Calculated properties

[HSEsol+SOC] hexagonal Al2GaLa2Ge (space group P-6m2, hexagonal): DOS within ~0.2 eV of EF = 0.371 states/eV per atom
[HSE] cristobalite-type PNO (space group I2_12_12_1, orthorhombic), +2% (010) biaxial strain, out-of-plane dimension fixed: theoretical lowest direct bandgap = 6.984 eV, strain-induced change in total energy = 5.648 meV atom⁻¹, mean in-plane normal stress in the tension-positive convention = 3.839 GPa